Calculated properties

Rh(C2H4)2(acac) adsorbed on Rh(211) precovered with 5.6 CH3 per nm², 1.78 nm² cell, acac: acetylacetonate
functional: rev-vdW-DF2
longest carbon-oxygen bond length in the adsorbate: 1.36 Å